Simulation summary

Formula & Symmetry & Case & Theory & Remark & Result \\
\hline
ordered GeSe$_{0.75}$S$_{0.25}$ & P$\bar{1}$ & In$_{\mathrm{Ge}}$ defect, chemically ordered alloy, 2i lattice site, coordination shell of 1 S and 2 Se with mean radius 2.53 Å & r2SCAN+rVV10 & - & d$_{NN}$(In–S) at q = 0 2.66 Å; In displacement from the ideal lattice site, charge state 0 0.22 Å; d$_{NN}$(In–S) at q = -1 2.77 Å; In displacement from the ideal lattice site, charge state -1 0.36 Å \\
α-AlF$_3$(01$\bar{1}$2) at the hexacoordinated surface site & - & reaction Al* + 3 F* + NH3(g) → Al vacancy + AlF2(NH2)(g) + HF(g) at a top Al atom (originally bonded to 6 F), 1.92 nm² surface cell & rev-vdW-DF2//r2SCAN+rVV10 & r2SCAN+rVV10 missed its lab check on which materials etch & overall reaction energy, normalised to the number of atoms removed 5.64 eV \\
adsorbed H on F-precovered (15.2 nm⁻²) Si-terminated RhSi(011) of MnP type (cell axes ordered b < a < c) & - & surface cell area 1.58 nm² & rev-vdW-DF2 & the surface itself rearranges; the layer rearranges into a lower form than its reference; an adsorbed state may be short-lived; the layer has a lower arrangement that the search missed; may include a further rebuilding of the surface; the layer is metastable & Bader charge on the adsorbate (net) -0.15 e; work function change upon adsorption, ΔΦ 0.02 eV; top harmonic vibrational frequency of the adsorbed species 1534 cm^-1 \\
gallium zinc oxide (amorphous, 5 Ga per 1 Zn) & - & Ga atom (bonded to 3 O and 1 H; to 4 O without the defect; 1.73 Å from the defect) at an O vacancy holding two H (charge +2; as one H on metal and a hydroxyl; the missing O was bonded to 3 Ga; nearest metals Ga at 1.8 Å, Ga at 1.8 Å, Ga at 2.5 Å, Ga at 3.3 Å and Ga at 3.4 Å) & HSE06 on r2SCAN geometries & such values missed their lab check; a learned potential made the glass & ⁷¹Ga quadrupolar coupling constant C_Q 27.9 MHz \\
freestanding monolayer h-BN with adsorbed ClF$_3$ & - & intact molecule, surface coverage 0.74 nm^-2 & rev-vdW-DF2//r2SCAN+rVV10 & not checked against measurements & electronic adsorption energy ΔE$_{ads}$, exothermic negative -0.41 eV \\
zincblende gallium(III) arsenide & F$\bar{4}$3m & H$_{\mathrm{i}}$-Ga$_{\mathrm{As}}$ complex, spin-1/2 center with charge 0, near-Cs symmetry & PBEsol on HSE06 geometries & - & total arsenic spin population 0.47 electrons; total gallium spin population 0.49 electrons; total hydrogen spin population 0.04 electrons \\
the transition state for diffusion of B into the W(110) surface & - & 1.8 B atoms/nm², between its most stable site on the surface and that up to 2.15 Å deep & rev-vdW-DF2 & - & z(B) − z(top atoms of clean surface) 0.29 Å; shortest B–W distance 2.00 Å; Bader net atomic charge Q(B) -0.67 e \\
gaseous Rh(NH2)4F2 & - & - & ωB97X-D3(BJ) & spin-contaminated & magnitude of the dipole moment 1.48 D \\
indium gallium oxide (amorphous, 1 In per 2 Ga) & - & O atom (bonded to 2 In and 1 Ga; 3.47 Å from the defect) at interstitial H (charge -1; as H on metal; nearest metals Ga at 1.5 Å, Ga at 2.8 Å, Ga at 3.0 Å, Ga at 3.3 Å and In at 3.4 Å) & HSE06 on r2SCAN geometries & such values missed their lab check; a learned potential made the glass; usually not the lowest form at this charge & ¹⁷O quadrupole coupling constant (C_Q) 5.24 MHz \\
cubic zinc(II) selenide & - & Ti$_{\mathrm{Zn}}$ defect, energetically preferred configuration in each charge state & HSE06 & not checked against measurements & triply degenerate eigenvalue of the elastic dipole tensor (q = +2, E$_F$ = E$_v$, > 0 for dilatation of the crystal) 5.6 eV \\
B diffusion along the Rh(111)/Al-terminated α-Al$_2$O$_3$(0001) coincidence interface & - & domain-matched at 3:1 surface unit cells, 30° twist, Al$_2$O$_3$ carrying strains of -2.2% and -2.2% & RPBE & the same calculation in r2SCAN missed its lab check; an idealized interface; the cell's two interfaces act on each other across the thin layer & energy of B in the substitutional position above its ground-state configuration there 1.05 eV; energy of interstitial B above the most favourable B configuration there 0.00 eV \\
interstitial hydrogen in amorphous indium silicon zinc oxide (In:Si:Zn = 3:1:2) & - & - & HSE06 (relaxed in HSE06) & a learned potential made the glass; the activation energy is too high, to judge by measurements on In-Ga-Zn oxides & std. dev. over samples of the long-range hopping barrier from the deepest site, charge +1 0.12 eV \\
reaction ScI3* + SiCl3* → ScI2* + SiCl3I* on Sc/Si-terminated ScSi(010) (axes c < a < b) & - & - & harmonic transition-state theory on rev-vdW-DF2 & this method missed its lab check on barriers; close to its periodic image, so may depend on the cell's size; only an estimate, as no saddle converged; a reactant or product has no intact minimum; further bonds break past the saddle & log10 of the forward rate constant in site⁻¹ s⁻¹ at 200 °C and unit coverages 5.7; log10 of the forward rate constant in site⁻¹ s⁻¹ at 300 °C and unit coverages 6.9; log10 of the forward rate constant in site⁻¹ s⁻¹ at 400 °C and unit coverages 7.7 \\
MgZnO2 (Pmc21) with W on 12.5% of the Zn sites (2.6×10²¹ cm⁻³) & - & ordered alloy, periodic array of neutral dopants, at the undoped r2SCAN lattice, site symmetry m & r2SCAN & not checked against measurements; the host is distorted throughout the cell; another form is close in energy, and other methods may prefer it & average W nearest-neighbor distance 2.032 Å; minimum nearest-neighbour distance of W 1.913 Å; maximum nearest-neighbor (NN) distance d$_{max}$ of W 2.198 Å; displacement of the W atom from its ideal lattice site 0.34 Å; total magnetization per dopant atom 2 μB; ⟨d$_{NN}$⟩ of the replaced atom in the pure host 1.982 Å \\
HfF$_4$($\bar{1}$11) surface & - & reaction Hf* + 4 F* + 4 Zn(C2H5)2(g) → Hf vacancy + Hf(C2H5)4(g) + 4 ZnF(C2H5)(g) at a top Hf atom (originally bonded to 6 F), 1.78 nm² surface cell & RPBE//r2SCAN+rVV10 & r2SCAN+rVV10 missed its lab check on which materials etch & overall reaction energy, normalised to the number of atoms removed 6.17 eV \\
Ti & P63/mmc & free-standing 3.01 nm thick (0001) film, 13 atomic layers, 300 K, current along [1-100] & PBEsol on rescaled r2SCAN geometries & not checked against measurements; functionals differ widely on its moments & width-normalised ballistic conductance for a chemical potential shift of -0.2 eV 25.4 G₀/nm; width-normalised ballistic conductance for a chemical potential shift of -0.1 eV 26.9 G₀/nm; width-normalised ballistic conductance for a chemical potential shift of +0.1 eV 32.1 G₀/nm; width-normalised ballistic conductance for a chemical potential shift of +0.2 eV 39.6 G₀/nm \\
hydroxylated monoclinic HfO2(-111), with 2.3 terminal OH and 2.3 bridging OH per nm² & - & reaction O-H* + O-Zr(NMe2)3* → (O)2Zr(NMe2)2* + HNMe2 (later ligand exchange; following O-H* + Zr(NMe2)4 → O-Zr(NMe2)3* + HNMe2; the grafted Zr is bonded to two O of the surface), 1.31 nm² cell & r2SCAN+rVV10 & this method missed its lab check on barriers; other bonds change too; the path ends above the lowest product, and the step's own rise may be far lower & overall activation energy, largest rise from any state to a later one, with desorption included 2.00 eV \\
F-modified Al(111) (4.8 F nm⁻² added to the bare surface) & - & recoil ejection of AlF from the surface, AlF kicked as a unit along the outward surface normal, shared ligands included, bound by 8 Al-Al and 1 F-Al bonds, Al 4.36 Å below the topmost atom, 0.83 nm² supercell, T = 0 K, one 5.486 eV recoil trajectory & r2SCAN molecular dynamics & - & kinetic energy of AlF along the surface normal at t = 154.19 fs 0.48 eV; kinetic energy of AlF along the surface normal at t = 190.15 fs 0.42 eV; kinetic energy of AlF along the surface normal at t = 229.38 fs 0.31 eV; kinetic energy of AlF along the surface normal at t = 275.14 fs 0.26 eV \\
amorphous 2:3:1 indium-gallium-zinc oxide & - & O atom (neighbours Ga at 1.83 Å (which has 4 O), Zn at 1.95 Å (4 O), Zn at 1.98 Å (4 O); 2.85 Å from the defect) at an O vacancy with one H 3.9 Å away (charge -1; as H on metal; the missing O was bonded to 1 In, 2 Ga and 1 Zn; the metals nearest to the vacant site are Zn at 1.5 Å, Ga at 1.8 Å, Ga at 2.1 Å, Zn at 2.6 Å and In at 3.6 Å) & r2SCAN & such values missed their lab check; a learned potential made the glass; metals trap two of the electrons, and in HSE06 such forms are almost never as stable as charge +1 & ¹⁷O quadrupole coupling constant (C_Q) 5.27 MHz; η$_Q$ 0.21 \\
interstitial hydrogen in amorphous indium gallium zinc oxide (In:Ga:Zn = 1:4:1) & - & 174-atom supercell, sample 8 & r2SCAN + transition-state theory & a learned potential made the glass; the activation energy is too high, to judge by measurements & log₁₀(D₀ / cm² s⁻¹) for charge state +1, 100–400 °C -0.2 \\
amorphous SiO$_2$ surface carrying 4.1 × 10¹⁴ OH/cm² & - & those unreacted O-H bonds that were held in place (1 per cell) around the step (O)2Hf(NEtMe)2* + H2O → (O)2Hf(NEtMe)(OH)* + HNEtMe (earlier: Hf(NEtMe)4 binds at O-H and loses NEtMe as HNEtMe, then the grafted group loses NEtMe as HNEtMe to another O-H), cell area 1.5 nm² & finite-field PBEsol & not checked against measurements; one small patch, and a learned potential made the glass; the product may have lower forms; each bond is taken as a local mode & total IR intensity of their stretching modes after the reaction step (electric field normal to the surface) 1 km/mol \\
ordered In$_{0.25}$Al$_{0.75}$As & P$\bar{4}$3m & Ru$_{\mathrm{In}}$ defect, ordered phase of the alloy & r2SCAN & the spin is unsure & m$_{loc}$(Ru), q = -2, PAW-sphere projection 1.81 μB \\
the reaction 5 MoH2Cp2(g) + 9 SiH2Cl2(g) → Mo5Si3(s) + 10 CpH(g) + 6 SiHCl3(g) + 6 H2(g) & - & - & RPBE//rev-vdW-DF2 & this method missed its lab check, putting depositions too far uphill & reaction energy (electronic) -3.70 eV; Gibbs free energy change at 200 °C for gaseous reactants and products each at 1 bar -8.91 eV; Gibbs free energy change at 300 °C for gaseous reactants and products each at 1 bar -10.02 eV; Gibbs free energy change at 400 °C for gaseous reactants and products each at 1 bar -11.11 eV \\
indium(III) arsenide & F$\bar{4}$3m & compressive loading in the [100] direction, uniaxial stress state & r2SCAN & - & lowest normal-mode frequency of a small supercell at 20% compression strain (center-of-mass translations omitted, negative for an unstable mode) 0.82 THz \\